Calculated properties

aqueous cleavage of the Si-O bond of SiF2-O in the ring SiF2O(SiH2O)4 (a cluster model of SiO2) by OH⁻, 3 further explicit waters, etchant at 1 mol/L, associative path; ωB97M-V/C-PCM//B3LYP-D4 (remark: this method missed its lab check; the change with temperature is unreliable); log10 of the per-bond transition state theory rate in s⁻¹ at 80 °C in 1 M etchant 4.1
Si(OH)₂F–CH₃ + H₃O⁺(aq) (Si–C acid hydrolysis, low-k OSG cluster model), 3 further explicit waters, etchant at 1 mol/L, associative path; LC-ωPBE-D3(BJ)/SMD//B3LYP-D4 (remark: this method missed its lab check; the change with temperature is unreliable; probably too high, as the hydronium must stay beside the bond); log10 of the per-bond transition state theory rate in s⁻¹ at 80 °C in 1 M etchant -17.4; log10 of the per-bond transition state theory rate in s⁻¹ at 160 °C in 1 M etchant -13.7
the aqueous cleavage of the Si-Ge bond of Si(GeH3)(OH)2-GeH3 (a cluster model of SiGe) by water (helped by H3PO4), 3 further explicit waters, etchant at 1 mol/L, associative path; r2SCAN-D4/SMD//B3LYP-D4 (remark: this method missed its lab check; the change with temperature is unreliable; ωB97M-V's barriers for Ge and SiGe are far above those from measured etch rates); log10 of the per-bond transition state theory rate in s⁻¹ at 80 °C in 1 M etchant 0.0; log10 of the per-bond transition state theory rate in s⁻¹ at 160 °C in 1 M etchant 0.3
Si–O bond cleavage in Si(NHSiH₃)(OSiH₃)(OH)-OSiH₃ (silicon oxynitride cluster model) via acid hydrolysis with H₃O⁺ in water, 3 further explicit waters, etchant at 1 mol/L, associative path; r2SCAN-D4/SMD//B3LYP-D4 (remark: this method missed its lab check; the change with temperature is unreliable); log10 of the per-bond transition state theory rate in s⁻¹ at 80 °C in 1 M etchant 2.4; log10 of the per-bond transition state theory rate in s⁻¹ at 160 °C in 1 M etchant 2.6
aqueous reaction SiF₃-OB(OH)₃⁻ + HF (Si–O cleavage, cluster model of borosilicate glass), 3 further explicit waters, etchant at 1 mol/L, associative path; r2SCAN-D4/SMD//B3LYP-D4 (remark: this method missed its lab check; the change with temperature is unreliable); log10 of the per-bond transition state theory rate in s⁻¹ at 80 °C in 1 M etchant 9.2
Si–H bond-breaking reaction of Si(OH)F₂-H with water in the aqueous phase, 3 further explicit waters, in pure water, associative path; PBE0-D3(BJ)/SMD//B3LYP-D4 (remark: this method missed its lab check; the change with temperature is unreliable); log10(k_Eyring/s⁻¹) per bond at 80 °C in pure water 1.6; log10(k_Eyring/s⁻¹) per bond at 160 °C in pure water 2.4
aqueous Si-N acid hydrolysis of Si(NHSiH₃)₂F-NHSiH₃ (SiN cluster model) with H₃O⁺, 3 further explicit waters, etchant at 1 mol/L, associative path; PBE0-D3(BJ)/SMD//B3LYP-D4 (remark: this method missed its lab check; the change with temperature is unreliable; ωB97M-V's Si-N barriers are far below those from measured etch rates); log10 of the per-bond transition state theory rate in s⁻¹ at 80 °C in 1 M etchant 4.1; log10 of the per-bond transition state theory rate in s⁻¹ at 160 °C in 1 M etchant 4.1
the aqueous cleavage of the Si-N bond of Si(OH)2F-NHSiH3 (a cluster model of silicon nitride) by HF2⁻, 3 further explicit waters, etchant at 1 mol/L, associative path; PBE0-D3(BJ)/SMD//B3LYP-D4 (remark: this method missed its lab check; the change with temperature is unreliable; ωB97M-V's Si-N barriers are far below those from measured etch rates); log10 of the per-bond transition state theory rate in s⁻¹ at 80 °C in 1 M etchant 5.7
the aqueous cleavage of the Si-N bond of Si(SiH3)(NH2)2-NHSiH3 (a cluster model of silicon-rich nitride) by OH⁻, 3 further explicit waters, etchant at 1 mol/L, associative path; r2SCAN-D4/SMD//B3LYP-D4 (remark: this method missed its lab check; the change with temperature is unreliable; ωB97M-V's Si-N barriers are far below those from measured etch rates); log10 of the per-bond transition state theory rate in s⁻¹ at 80 °C in 1 M etchant 4.4
the aqueous cleavage of the Al-N bond of Al(OH)2(H2O)-NHAl(OH)2(H2O) (a cluster model of AlN) by HF, 3 further explicit waters, etchant at 1 mol/L, a path on which the metal first binds the new group; DLPNO-CCSD(T)/CBS//B3LYP-D4 plus ωB97M-V/SMD solvation (remark: this method missed its lab check; the change with temperature is unreliable; the metal has fewer neighbors than in many solids, so may react far more easily than its film; the metal may hold too few waters; ωB97M-V's barriers on metals are below measured ones; forms with a further bridge, which can be much lower, were left out); log10 of the per-bond transition state theory rate in s⁻¹ at 80 °C in 1 M etchant 5.9
the aqueous cleavage of the Si-N bond of SiF3-NHSiH3 (a cluster model of silicon nitride) by HF, 3 further explicit waters, etchant at 1 mol/L, associative path; PBE0-D3(BJ)/SMD//B3LYP-D4 (remark: this method missed its lab check; the change with temperature is unreliable; ωB97M-V's Si-N barriers are far below those from measured etch rates); log10 of the per-bond transition state theory rate in s⁻¹ at 80 °C in 1 M etchant 6.4
aqueous cleavage of the Si-H bond of SiH(SiH3)2-H (a cluster model of silicon) by acid hydrolysis with H3O⁺, 3 further explicit waters, etchant at 1 mol/L, direct path with no adduct; LC-ωPBE-D3(BJ)/SMD//B3LYP-D4 (remark: this method missed its lab check; the change with temperature is unreliable; probably too high, as the hydronium must stay beside the bond); log10 of the per-bond transition state theory rate in s⁻¹ at 80 °C in 1 M etchant -9.3; log10 of the per-bond transition state theory rate in s⁻¹ at 160 °C in 1 M etchant -6.9
H₃PO₄-promoted Si–N hydrolysis of the silicon nitride model cluster SiF₃-NHSiH₃ in water, 3 further explicit waters, etchant at 1 mol/L, associative path; DLPNO-CCSD(T)/CBS//B3LYP-D4 plus ωB97M-V/SMD solvation (remark: this method missed its lab check; the change with temperature is unreliable; ωB97M-V's Si-N barriers are far below those from measured etch rates); log10 of the per-bond transition state theory rate in s⁻¹ at 80 °C in 1 M etchant 2.7; log10 of the per-bond transition state theory rate in s⁻¹ at 160 °C in 1 M etchant 2.5
Si–N bond cleavage in Si(NHSiH₃)(OSiH₃)(OH)-NHSiH₃ (silicon oxynitride cluster model) via acid hydrolysis with H₃O⁺ in water, 3 further explicit waters, etchant at 1 mol/L, associative path; LC-ωPBE-D3(BJ)/SMD//B3LYP-D4 (remark: this method missed its lab check; the change with temperature is unreliable; ωB97M-V's Si-N barriers are far below those from measured etch rates); log10 of the per-bond transition state theory rate in s⁻¹ at 80 °C in 1 M etchant 3.7; log10 of the per-bond transition state theory rate in s⁻¹ at 160 °C in 1 M etchant 3.2
oxidation of the Ge–Ge bond in the germanium cluster model GeH(GeH₃)₂–GeH₃ by peracetic acid in aqueous solution, 3 further explicit waters, etchant at 1 mol/L, one-step oxidation; ωB97M-V/C-PCM//B3LYP-D4 (remark: this method missed its lab check; the change with temperature is unreliable; B3LYP-D4 and ωB97M-V disagree, so the saddle may be misplaced; probably too high, as this functional overestimates saddles with a long O-O bond; ωB97M-V's barriers for Ge and SiGe are far above those from measured etch rates); log10 of the per-bond transition state theory rate in s⁻¹ at 80 °C in 1 M etchant -12.1
aqueous-phase OH⁻ attack cleaving the Ge–N linkage of the Ge(OH)₃-NHGe(OH)₃ cluster representing an oxidized germanium nitride surface, 3 further explicit waters, etchant at 1 mol/L, associative path; LC-ωPBE-D3(BJ)/SMD//B3LYP-D4 (remark: this method missed its lab check; the change with temperature is unreliable); log10 of the per-bond transition state theory rate in s⁻¹ at 80 °C in 1 M etchant 8.2
the aqueous cleavage of the Si-O bond of Si(CH3)-O at a corner of the cage Si4O6, whose other corners bear H (a cluster model of a low-k organosilicate) by HF2⁻, 3 further explicit waters, etchant at 1 mol/L, associative path; PBE0-D3(BJ)/SMD//B3LYP-D4 (remark: this method missed its lab check; the change with temperature is unreliable); log10 of the per-bond transition state theory rate in s⁻¹ at 80 °C in 1 M etchant 3.4
Si–Si bond cleavage by aqueous OH⁻ at the (100)-like SiH₂-Si edge site of the H-terminated Si10 cage cluster, 3 further explicit waters, etchant at 1 mol/L, associative path; PBE0-D3(BJ)/SMD//B3LYP-D4 (remark: this method missed its lab check; the change with temperature is unreliable); log10 of the per-bond transition state theory rate in s⁻¹ at 80 °C in 1 M etchant 2.7
aqueous reaction in which ethaneperoxoic acid oxidizes SiH₃-H at its Si–H bond, 3 further explicit waters, etchant at 1 mol/L, one-step oxidation; ωB97M-V/C-PCM//B3LYP-D4 (remark: this method missed its lab check; the change with temperature is unreliable); log10 of the per-bond transition state theory rate in s⁻¹ at 80 °C in 1 M etchant -10.1
aqueous cleavage of the Al-O bond of [Al(OH)3-OSi(OH)3]⁻ (a cluster model of a silicate of Al) by HF with H3O⁺, 3 further explicit waters, etchant at 1 mol/L, its parts already together, a path on which the metal first binds the new group; ωB97M-V/C-PCM//B3LYP-D4 (remark: this method missed its lab check; the change with temperature is unreliable; the metal has fewer neighbors than in many solids, so may react far more easily than its film; the metal may hold too few waters; ωB97M-V's barriers on metals are below measured ones; forms with a further bridge, which can be much lower, were left out); common logarithm of the transition-state theory (TST) rate per bond per second with 1 molar pre-associated etchant at 80 °C 6.6
the aqueous cleavage of the Sn-O bond of Sn(CH3)(OH)2-OSn(OH)2CH3 (a cluster model of a tin-oxo resist) by HF2⁻, 3 further explicit waters, etchant at 1 mol/L, a path on which the metal first binds the new group; r2SCAN-D4/SMD//B3LYP-D4 (remark: this method missed its lab check; the change with temperature is unreliable; the metal has fewer neighbors than in many solids, so may react far more easily than its film; the metal may hold too few waters; ωB97M-V's barriers on metals are below measured ones; forms with a further bridge, which can be much lower, were left out); log10 of the per-bond transition state theory rate in s⁻¹ at 80 °C in 1 M etchant 8.0
Si-O hydrolysis step in the dissolution of borosilicate glass by liquid water (cluster model Si(OH)₃-OB(OH)₂), 3 further explicit waters, in pure water, associative path; ωB97M-V/C-PCM//B3LYP-D4 (remark: this method missed its lab check; the change with temperature is unreliable); log10(k_Eyring/s⁻¹) per bond at 80 °C in pure water -1.3; log10(k_Eyring/s⁻¹) per bond at 160 °C in pure water -0.6
the aqueous cleavage of the Si-O bond of Si(OH)2F-OSi(OH)3 (a cluster model of SiO2) by F⁻ with NH4⁺, 3 further explicit waters, etchant at 1 mol/L, its parts already together, associative path; LC-ωPBE-D3(BJ)/SMD//B3LYP-D4 (remark: this method missed its lab check; the change with temperature is unreliable); common logarithm of the transition-state theory (TST) rate per bond per second with 1 molar pre-associated etchant at 80 °C 2.5
Si(SiH₃)₃–Cl + NH₃ reaction in water (Si–Cl cleavage, cluster model of Si following a halogen etch), 3 further explicit waters, etchant at 1 mol/L, associative path; PBE0-D3(BJ)/SMD//B3LYP-D4 (remark: this method missed its lab check; the change with temperature is unreliable; rough, as its top isn't a saddle); log10 of the per-bond transition state theory rate in s⁻¹ at 80 °C in 1 M etchant 4.1
cleavage of the Y–O bond by aqueous HF₂⁻ in the Y(OH)F(H₂O)-OY(OH)₂(H₂O) cluster model of Y₂O₃, 3 further explicit waters, etchant at 1 mol/L, a path on which the metal first binds the new group; r2SCAN-D4/SMD//B3LYP-D4 (remark: this method missed its lab check; the change with temperature is unreliable; rough, as its top isn't a saddle; the metal has fewer neighbors than in many solids, so may react far more easily than its film; the metal may hold too few waters; ωB97M-V's barriers on metals are below measured ones; forms with a further bridge, which can be much lower, were left out); log10 of the per-bond transition state theory rate in s⁻¹ at 80 °C in 1 M etchant 7.4
aqueous Ga(OH)₂(H₂O)-SbH₂ + HF reaction (Ga–Sb cleavage, GaSb cluster model), 3 further explicit waters, etchant at 1 mol/L, a path on which the metal first binds the new group; LC-ωPBE-D3(BJ)/SMD//B3LYP-D4 (remark: this method missed its lab check; the change with temperature is unreliable; the metal has fewer neighbors than in many solids, so may react far more easily than its film; the metal may hold too few waters; ωB97M-V's barriers on metals are below measured ones); log10 of the per-bond transition state theory rate in s⁻¹ at 80 °C in 1 M etchant -3.6
Si-Si scission by HF(aq) (Si model cluster: SiH₂(OH)-SiH₂OH), 3 further explicit waters, etchant at 1 mol/L, associative path; ωB97M-V/C-PCM//B3LYP-D4 (remark: this method missed its lab check; the change with temperature is unreliable); log10 of the per-bond transition state theory rate in s⁻¹ at 80 °C in 1 M etchant 2.0
aqueous hydrolysis of the Si-N bond of Si(OSiH₃)₃-NHSiH₃ (SiON cluster model) assisted by H₃PO₄, 3 further explicit waters, etchant at 1 mol/L, associative path; ωB97M-V/C-PCM//B3LYP-D4 (remark: this method missed its lab check; the change with temperature is unreliable; ωB97M-V's Si-N barriers are far below those from measured etch rates); log10 of the per-bond transition state theory rate in s⁻¹ at 80 °C in 1 M etchant 1.1; log10 of the per-bond transition state theory rate in s⁻¹ at 160 °C in 1 M etchant 1.3
aqueous cleavage of the Si-N bond of Si(OSi(OH)3)(OH)2-NHSiH3 (a cluster model of nitride with silica on it) by water (helped by H3PO4), 3 further explicit waters, etchant at 1 mol/L, associative path; r2SCAN-D4/SMD//B3LYP-D4 (remark: this method missed its lab check; the change with temperature is unreliable; ωB97M-V's Si-N barriers are far below those from measured etch rates); log10 of the per-bond transition state theory rate in s⁻¹ at 80 °C in 1 M etchant 6.3; log10 of the per-bond transition state theory rate in s⁻¹ at 160 °C in 1 M etchant 5.3
H₃PO₄-promoted hydrolytic cleavage of the Si(NH₂)₂-NH bond (Si–N) in cyclic Si(NH₂)₂NH(SiH₂NH)₂ (a cluster model for silicon nitride) in water, 3 further explicit waters, etchant at 1 mol/L, associative path; LC-ωPBE-D3(BJ)/SMD//B3LYP-D4 (remark: this method missed its lab check; the change with temperature is unreliable; another path, with a much lower barrier, may be taken instead; ωB97M-V's Si-N barriers are far below those from measured etch rates); log10 of the per-bond transition state theory rate in s⁻¹ at 80 °C in 1 M etchant 6.5; log10 of the per-bond transition state theory rate in s⁻¹ at 160 °C in 1 M etchant 7.3
the aqueous cleavage of the Si-O bond of Si(CH3)(OH)2-OSiH3 (a cluster model of a low-k organosilicate) by NH3, 3 further explicit waters, etchant at 1 mol/L, associative path; PBE0-D3(BJ)/SMD//B3LYP-D4 (remark: this method missed its lab check; the change with temperature is unreliable); log10 of the per-bond transition state theory rate in s⁻¹ at 80 °C in 1 M etchant -4.6
H₃PO₄-promoted Si–N hydrolysis of the silicon nitride model cluster Si(NH₂)₂F-NHSiH₃ in water, 3 further explicit waters, etchant at 1 mol/L, associative path; ωB97M-V/C-PCM//B3LYP-D4 (remark: this method missed its lab check; the change with temperature is unreliable; probably overstates the barrier, as another protonated group would leave first; ωB97M-V's Si-N barriers are far below those from measured etch rates); log10 of the per-bond transition state theory rate in s⁻¹ at 80 °C in 1 M etchant -0.6; log10 of the per-bond transition state theory rate in s⁻¹ at 160 °C in 1 M etchant 1.9